{"compound": "ordered AlP0.625Sb0.375", "space_group": "Pm, no. 6", "method": "DFT (r2SCAN)", "theoretical minimum vertical band gap [eV]": 0.762}